r²SCAN+D3(BJ) run on C6H4ClNO (space group P21) (remark: doubtful) finished: m_e* = 2.89 m0
mTASK run on C20H17N3O3 (space group P1), 1 GPa (remark: doubtful) finished: m_e* = 7.01 m0
PBEsol run on Ag2 Li1 Nb1 Se4 (space group P-42m) finished: m_e* = 1.10 m0
rSCAN run on Mn1 S4 Y2 (space group Fd-3m), uniaxially strained by +3% along [001], zero transverse strain finished: m_e* = 0.30 m0
HSE06 run on tetragonal scheelite BiVO4, uniaxial [001] strain of -3% finished: m_e* = 1.09 m0
MVS run on As5 Ga6 P1 (space group C2), uniaxial [100] strain of +2% finished: m_e* = 0.34 m0
LDA run on N2 O1 (space group Pnma) (remark: doubtful) finished: m_e* = 5.46 m0
rVV10 run on C16H11ClO (space group P1) (remark: doubtful) finished: m_e* = 6.23 m0